{"compound": "Fe2TlKCl8", "space_group": "C2/m", "method": "r2SCAN+U+rVV10", "MFA critical temperature T_c [K]": 12, "Weiss temperature [K]": -5.8}
{"compound": "FeZnMg14O16", "space_group": "Pmmm", "method": "DFT-r2SCAN", "MFA critical temperature T_c [K]": 217, "Weiss temperature [K]": -206, "magnon bandwidth [meV]": 29, "maximum magnon propagation speed [km s⁻¹]": 19}